Computed values

The S(Si)–Se(Si) center in c-Si (charge +2, C3v symmetry, atom: the defect's S, with 3 Si as neighbours) was studied in DFT-r2SCAN, where its on-site force constant (stiffest axis, with all other atoms held) equals 10.9 eV/Å², its on-site force constant (middle axis, with all other atoms held) equals 10.7 eV/Å² and its on-site force constant (softest axis, with all other atoms held) equals 4.33 eV/Å².
Within DFT-r2SCAN, the Al(Zr)–C(O) center in ordered Hf0.5Zr0.5O2 in Pc, no. 7 (polar orthorhombic phase, Hf and Zr in alternate (001) planes, charge +3, at a 3-fold site of O, C1 symmetry, atom: the defect's C, with 2 O and 1 Al as neighbours) is found to have an on-site force constant (stiffest axis, with all other atoms held) of 56.1 eV/Å², an on-site force constant (middle axis, with all other atoms held) of 48.5 eV/Å² and an on-site force constant (softest axis, with all other atoms held) of 11.9 eV/Å².
Within DFT-r2SCAN, the Al(B)–C(B) center in hexagonal BN (at the measured lattice, charge -1, C1 symmetry, atom: the defect's C, with 3 N as neighbours) (remark: the defect's name may not fit its relaxed structure) is found to have an on-site force constant (stiffest axis, with all other atoms held) of 72.0 eV/Å², an on-site force constant (middle axis, with all other atoms held) of 55.8 eV/Å² and an on-site force constant (softest axis, with all other atoms held) of 18.5 eV/Å².
The Si(Ga)–N(i) center in wurtzite GaN (charge +1, Cs symmetry, atom: the defect's N, with 1 N, 1 Si and 1 Ga as neighbours) was studied in DFT-r2SCAN, where its on-site force constant (stiffest axis, with all other atoms held) equals 52.8 eV/Å², its on-site force constant (middle axis, with all other atoms held) equals 29.4 eV/Å² and its on-site force constant (softest axis, with all other atoms held) equals 4.21 eV/Å².
The B(Ge)–Bi(Ge) center in diamond-cubic Ge in Fd-3m, no. 227 (at the measured lattice, charge 0, C3v symmetry, atom: the defect's B, with 3 Ge and 1 Bi as neighbours) was studied in DFT-r2SCAN, where its on-site force constant (stiffest axis, with all other atoms held) equals 11.9 eV/Å², its on-site force constant (middle axis, with all other atoms held) equals 11.9 eV/Å² and its on-site force constant (softest axis, with all other atoms held) equals 8.37 eV/Å².
Within DFT-r2SCAN, Al on Sc's site next to Zr on Sc's site in cubic Sc2O3 in Ia-3 (charge 0, C1 symmetry, atom: the defect's Al, with 6 O as neighbours) is found to have an on-site force constant (stiffest axis, with all other atoms held) of 17.8 eV/Å², an on-site force constant (middle axis, with all other atoms held) of 13.5 eV/Å² and an on-site force constant (softest axis, with all other atoms held) of 11.2 eV/Å².
The Si(Zr)–Si(Zr) center in m-ZrO2 (charge 0, C1 symmetry, atom: the defect's Si with the shorter distance to its nearest O, with 4 O as neighbours) was studied in DFT-r2SCAN, where its on-site force constant (stiffest axis, with all other atoms held) equals 48.6 eV/Å², its on-site force constant (middle axis, with all other atoms held) equals 40.5 eV/Å² and its on-site force constant (softest axis, with all other atoms held) equals 29.5 eV/Å².